When Ga incorporated on the Hf sublattice neighboring Si incorporated on the Hf sublattice in HfZrO$_4$ (hafnium zirconate) [No. 7] (polar orthorhombic phase, Hf and Zr in alternate (001) planes, charge 0, spin 1/2, about C1 symmetry, nucleus: Hf with 7 O at 2.10 to 2.27 Å, 3.61 Å from the atom with the most spin) is calculated with DFT-HSE06 (remark: a lower, rearranged state exists), the spin density integrated over the atom's Voronoi cell is 0.000 electrons.